Simulation summary

formula	space group	theory	formation energy [eV per atom]
Y6Si5	Ibam	r2SCAN	-0.74
SnCoFeV	F-43m	r2SCAN	0.01
Pt5Ni2V	Pbam	r2SCAN	-0.29
W3B2	Immm	r2SCAN	-0.20
Cs3MgZn2F9	P-3m1	r2SCAN	-2.98
Ga2CuSe3I	Cm	r²SCAN+rVV10	-0.57
NiV3P2	Pmc2_1	r2SCAN	-0.80
Pt5Pd2Cr	I4/mmm	r2SCAN	-0.20
GaPtPdBa	R3m	r2SCAN	-0.80
RhCoAs	F-43m	r2SCAN	-0.21
Pu2CaK3O9	P-3m1	r2SCAN	-2.55
InLi2AsS4	Imma	r2SCAN	-0.84
Cr2MnTe6	C2/m	r²SCAN+rVV10	-0.39
sodium aurate	Cmcm	r2SCAN	-0.85
SrPd3P	Cm	r2SCAN	-0.85
Zr5ZnSb2	I4/mcm	r2SCAN	-0.67
Sr3Co2O6	C2/m	r²SCAN+U	-2.26
SnRu5Y2Si2	P4/mbm	r2SCAN	-0.69
ZnIrTi4	C2/m	r2SCAN	-0.47
AuAgBa2	Amm2	r2SCAN	-0.52
Co2CsS2	I4/mmm	r2SCAN	-0.72
AlNiFrF6	Imma	r²SCAN+U	-3.23
InPtY4	F-43m	r2SCAN	-0.76
Sc2Pt2InGa3	Cm	r2SCAN	-0.89
Ga2Sr5Ge	I4/mcm	r2SCAN	-0.46
Sn6Rh6Sr	Immm	r2SCAN	-0.52
Au4ZnSn	P2/m	r2SCAN	-0.07
Nb2ScC3	Pnma	r2SCAN	-0.74
CaIrO3-type sodium nickel fluoride	-	r²SCAN+U	-2.60
Ge13Si18P	Pm	r2SCAN	0.02
BaYPuO6	P-31c	r2SCAN	-3.03
Ga2Ru4MgSc	P4/mmm	r2SCAN	-0.28